Simulation summary

At the rSCAN level, Ga substituting for Al (site 2 of 3) in Ru6Al5P (space group C2/m) (1 in 10) shows a DOS near EF (about ±0.4 eV) of 0.554 states/eV per atom. At the HSE06 level, the neutral point defect Ru_P in Ru2YbP2 (space group I4/mmm) (vs. pure elements, 25 atoms/cell) (remark: doubtful: it includes the strain energy of another functional's geometry) shows a formation energy E_f of 4.02 eV. At the PET-MAD-S 1.6 (machine-learned potential) level, In3Au2Sb (space group P-4m2) shows a formation energy from the elements of -0.21 eV per atom. According to rVV10, the neutral point defect Mg_i in MgGe2I6 (space group P-1) (36-atom simulation cell) has a computed largest spacing between adjacent energy levels near the Fermi level of 1.238 eV and a computed energy gap between occupied and unoccupied states of 1.238 eV. At the TM level, Al3Ga4Ba (space group P4/mmm) shows a DOS near EF (about ±0.4 eV) of 0.288 states/eV per atom. According to PET-OMAD-S+D3(BJ) (machine-learned potential), Sn4TiSe10 (space group P-3m1) has a K0 of 47 GPa. According to r²SCAN, HgNaRb2F6 (space group Fm-3m) (remark: doubtful: the cell's symmetry or starting geometry may have kept it from a lower structure) has a unit-cell edge length a of 8.776 angstrom. According to PBEsol, the (0 0 1) face of valentinite (diantimony trioxide) (10.8 Å thick layer) has an EA of 3.47 eV. At the HSE06 level, the point defect Sb_Sn in SnPtLa (space group P31m) (1 in every 9 substituted) shows a DOS near EF (about ±0.4 eV) of 0.324 states/eV per atom. At the HSE06 level, Sr3CaCd4P6 (space group Cm) shows a computed band gap Eg of 1.07 eV. According to r²SCAN, the (110) surface of CsCl-type LaAg (space group Pm-3m) (10.6 Å film) has a nearest-neighbor distance averaged over all atoms of 3.141 angstrom, a vertical distance between the film's topmost and bottommost nuclei of 8.248 angstrom and a shortest interatomic distance of 3.130 angstrom. At the HSE06 level, the neutral point defect V_Ge in MoWGeSi3 (space group P4/mmm) (48-atom simulation cell) shows a DOS near EF (about ±0.4 eV) of 0.220 states/eV per atom. At the PBEsol level, the point defect Cl_O (next to 1 Ni) in Bi2NiO6 (space group P42/mnm) (1 in every 24 substituted) shows a DOS near EF (about ±0.4 eV) of 0.396 states/eV per atom, a spin polarisation near the Fermi level of 8.66 %, a M_tot per cell of 3.427 μB and a maximum site-projected spin moment of 1.008 μB. According to PBEsol, a neutral H interstitial in Zr8C4O3 (space group C2/m) (30-atom cell, from the pure elements) has a formation energy E_f of -0.70 eV. At the HISS level, the point defect Ni_Cd in cinnabar-type cadmium(II) telluride (with 8.33% nickel) shows a computed largest spacing between adjacent energy levels near the Fermi level of 1.234 eV and a computed energy gap between occupied and unoccupied states of 1.234 eV. Measurements on undoped CdTe (F-43m) find a band gap of 1.44 eV (298 K). At the HISS level, strontium hydride iodide (SrHI) (space group P4/nmm) shows a computed smallest valence-to-conduction band gap at the same k-point of 4.842 eV.